Formula  Space group  Method  Atomic volume [Å³ per atom]
SrSnIr₂O₆ (strontium tin iridium oxide)  #12  HSE06  14.6